Simulation summary

Compound & Case & Method & Remark & Result \\
\hline
(101) face of α-cristobalite (SiO$_2$) bearing 4.9 NH$_2$ groups per square nanometer & reaction N-H* + RuO4 → N-RuO3(OH)*, slab cell with a surface area of 1.63 nm² & HSE06-D3(BJ)//r2SCAN+rVV10 & r2SCAN+rVV10 missed its lab check on barriers; its electronic state is in doubt; the slab has a lower form; the surface is metastable, as it has a lower form & activation barrier (from the adsorbed state) 1.47 eV; transition-state energy (relative to the separated reactants) 1.01 eV \\
clean Ru(0001) & dichlorobis(cyclopentadienyl)hafnium adsorbed on a full inhibitor layer of aniline (bound by aniline → C6H6N* + ½ H2; 1.9 per nm²), less one molecule per cell,, slab cell with a surface area of 1.57 nm² & transition-state theory on r2SCAN+rVV10 & not checked against measurements; with estimated vibrations & Arrhenius activation energy of molecular desorption (250 °C) 1.73 eV; log10 of the prefactor of molecular desorption in s⁻¹ (250 °C) 19.2; log10 of the rate constant of molecular desorption in s⁻¹ (150 °C) -1.5; log10 of the rate constant of molecular desorption in s⁻¹ (250 °C) 2.5; log10 of the rate constant of molecular desorption in s⁻¹ (350 °C) 5.2 \\
the gas-phase oxidative addition PtCl2(CO) + N2H4 → Pt(NH2)2Cl2(CO) & - & transition-state theory with Eckart tunneling on ωB97M-V//ωB97X-D3(BJ) & this method missed its lab check on rates; spin-contaminated; may be far slower at low pressure; the pair may be trapped as a complex & log10 of the reaction probability per collision (100 °C, high-pressure limit) -13.7; log10 of the reaction probability per collision (200 °C, high-pressure limit) -12.0; log10 of the reaction probability per collision (300 °C, high-pressure limit) -10.8; log10 of the reaction probability per collision (400 °C, high-pressure limit) -9.9 \\
gaseous RuBr(CO)3⁺ & singlet, cation of: bromotricarbonylruthenium & ωB97X-D3(BJ) & - & zero-point energy 0.735 eV; lowest harmonic wavenumber 46 cm-1; highest harmonic wavenumber 2297 cm-1 \\
amorphous InGaZnO_x (In/Ga/Zn molar ratio 4/2/3) & In atom (neighbours O at 2.06, 2.06, 2.12, 2.19 and 2.22 Å; nearest metal Zn at 3.00 Å; 2.7 Å from the defect) at interstitial H (charge +1; as a hydroxyl; nearest metals In at 2.6 Å, In at 2.7 Å, Zn at 2.9 Å, In at 3.2 Å and In at 3.3 Å) & HSE06 ΔSCF on r2SCAN geometries & not checked against measurements; a learned potential made the glass; without the cell's charged background, about 0.2 eV higher per unit of positive charge & core-level In 3d binding-energy shift (relative to its element's mean in the defect-free film) 0.42 eV \\
Si(100)-(2×1), with one NH2 and one H on each dimer, and every NH2 on the same side of the row & reaction N-H* + SiMe3(NMe2) → N-SiMe3* + HNMe2 (SiMe3(NMe2) = (dimethylamino)trimethylsilane), 1.18 nm² cell, gas at 10 Pa & transition-state theory on optB88-vdW//r2SCAN+rVV10 & r2SCAN+rVV10 missed its lab check on sticking probabilities & Arrhenius activation energy of the reaction from the adsorbed state (250 °C) 1.24 eV; log10 of the rate constant of the reaction from the adsorbed state in s⁻¹ (250 °C) -1.3; log10 of the reverse rate constant in s⁻¹ (250 °C) -3.0; log10 of the reaction probability per collision (250 °C) -13.0 \\
SiON wet-etch step in which OH⁻ cleaves the Si-N bond of the model cluster Si(OSiH$_3$)$_3$-NHSiH$_3$ in water & 3 extra explicit H2O, [etchant] = 1 M, associative pathway & PBE0-D3(BJ)/SMD//B3LYP-D4 & this method missed its lab check; ωB97M-V's Si-N barriers are far below those from measured etch rates & Gibbs energy barrier at 25 °C (largest rise from the reactants or any minimum reached first) 48.9 kJ/mol; log10 of the Eyring rate per bond in s⁻¹ (25 °C, 1 mol/L of etchant) 4.2 \\
amorphous In-Zn mixed oxide with a molar In-to-Zn ratio of 1:1 & O atom (bonded to 2 In and 2 Zn; 2.90 Å from the defect) at an O vacancy (charge 0; the missing O was bonded to 3 In; nearest metals In at 1.8 Å, In at 1.9 Å, In at 2.7 Å, Zn at 3.0 Å and Zn at 3.3 Å) & r2SCAN & not checked against measurements; a learned potential made the glass; with the core hole its sign may differ & initial-state O 1s binding-energy shift (relative to its element's mean in the defect-free film) 0.28 eV; initial-state O 1s binding-energy shift (relative to the same atom without the defect) 0.00 eV \\